Calculated properties

formula; space group; method; energy of formation [eV/atom]
Lu3CoAl3Si2 (lutetium cobalt aluminum silicide); No. 189; PBE; -0.70